Calculated properties

Q: What does DFT (r2SCAN) give for Ta2WMo6 in C2/m (-1% uniaxial strain along [001])?
A: The longest center-to-vertex distance in the Mo coordination polyhedron is 2.790 Å and the average strain perpendicular to the loading direction is 0.316 %.

Q: What does DFT (r2SCAN) give for NbW2Mo4 in C2/m (at 4 GPa)?
A: The longest center-to-vertex distance in the Mo coordination polyhedron is 2.783 Å and the relative volume variation is -1.422 %.

Q: What does DFT (r2SCAN) give for ZrMoSn2S8 in C2/m (-2.4% uniaxial strain along [100])?
A: The longest center-to-vertex distance in the Mo coordination polyhedron is 2.432 Å and the average strain perpendicular to the loading direction is 0.640 %.

Q: What does r2SCAN+D3(BJ) give for MoSeTe in Pm (-0.5% biaxial strain in the (001) plane)?
A: The longest center-to-vertex distance in the Mo coordination polyhedron is 2.867 Å and the (001) out-of-plane strain is 0.606 %.

Task: estimate the DFT (r2SCAN) result for MoRu3Ni2 in Amm2.
Answer: longest center-to-vertex distance in the Mo coordination polyhedron 2.742 Å

Q: What does r2SCAN+D3(BJ) give for Mo2Re2S5TeSe2 in Pm (+0.5% uniaxial strain along [100])?
A: The longest center-to-vertex distance in the Mo coordination polyhedron is 2.729 Å and the average strain perpendicular to the loading direction is -0.085 %.

Task: estimate the r2SCAN+rVV10 result for MoPt2Se5Te in Cm (-0.75% uniaxial strain along [010]).
Answer: longest center-to-vertex distance in the Mo coordination polyhedron 3.059 Å and average strain perpendicular to the loading direction 0.230 %

Q: What does DFT (r2SCAN) give for MoPd4Ag in Pmmm (+1.2% biaxial strain in the (010) plane)?
A: The longest center-to-vertex distance in the Mo coordination polyhedron is 2.798 Å and the (010) out-of-plane strain is -1.414 %.

Q: What does DFT (r2SCAN) give for MoPt2 in Immm (+2% biaxial strain in the (010) plane)?
A: The longest center-to-vertex distance in the Mo coordination polyhedron is 2.861 Å and the (010) out-of-plane strain is -2.033 %.

Task: estimate the DFT (r2SCAN) result for Ti2HfMoC4 in C2/m (+1.5% biaxial strain in the (001) plane).
Answer: longest center-to-vertex distance in the Mo coordination polyhedron 2.235 Å and (001) out-of-plane strain -0.732 %

Q: What does DFT (r2SCAN) give for MoRh2Pt in Pmm2 (+1.5% uniaxial strain along [010])?
A: The longest center-to-vertex distance in the Mo coordination polyhedron is 2.774 Å and the average strain perpendicular to the loading direction is -0.452 %.

Q: What does DFT (r2SCAN) give for TiAlMo5 in Fmm2?
A: The longest center-to-vertex distance in the Mo coordination polyhedron is 2.744 Å.

Q: What does DFT (r2SCAN) give for Ta2MoWSi2C6 in Cm (+1.2% biaxial strain in the (001) plane)?
A: The longest center-to-vertex distance in the Mo coordination polyhedron is 2.151 Å and the (001) out-of-plane strain is -1.053 %.

Task: estimate the DFT (r2SCAN) result for NbWMo in C2/m (at 16 GPa).
Answer: longest center-to-vertex distance in the Mo coordination polyhedron 2.734 Å and relative volume variation -5.460 %

Task: estimate the DFT (r2SCAN) result for MoP2 in C2/m (+2.4% uniaxial strain along [001]).
Answer: longest center-to-vertex distance in the Mo coordination polyhedron 3.153 Å and average strain perpendicular to the loading direction -0.597 %